When CsRbNbCl4Br2 (space group I-4m2) is calculated with TPSS (remark: doubtful: it includes the strain energy of another functional's geometry), the mixing enthalpy with respect to I4/mmm Rb2NbCl4Br2 and I4/mmm Cs2NbCl4Br2 is 1.105 meV atom⁻¹.